DFT results

| Formula | Symmetry | Method | Result |
|---|---|---|---|
| C₂Ca₂CuK₂O₈ | Ccce, #68 | DFT (r2SCAN) | ρ_calc 3.34 g/cm³; energy above the convex hull of competing phases 16 meV atom⁻¹; cohesive energy per atom 5.30 eV per atom |
| Lu2Re2Al | Cmmm | DFT (r2SCAN) | ρ_calc 12.48 g/cm³; cohesive energy per atom 5.49 eV per atom; D(EF) 0.73 per eV per atom |
| copper scandium sulfide (Cu₃ScS₃) | P3̄1c, #163 | DFT (r2SCAN) | ρ_calc 4.85 g/cm³; energy above the convex hull of competing phases 10 meV atom⁻¹; cohesive energy per atom 4.45 eV per atom |
| copper zinc chloride (Cu₂ZnCl₄) | I4̄, #82 | DFT (r2SCAN) | ρ_calc 3.70 g/cm³; energy above the convex hull of competing phases 27 meV atom⁻¹; cohesive energy per atom 2.98 eV per atom |